DFT results

C12H16NiO2S8 in #2, at 2 GPa; evGW0@r2SCAN; calculated bandgap energy 1.74 eV
Rb2TeSeS4 in P1, +2.4% uniaxial strain along [001]; DFT-HSE06; calculated bandgap energy 2.06 eV
AgNaIn2S4 in #121; DFT-HSE06; calculated bandgap energy 2.05 eV
ZnAsP in #5, on the lattice of HgAsP; DFT-HSE06; calculated bandgap energy 0.00 eV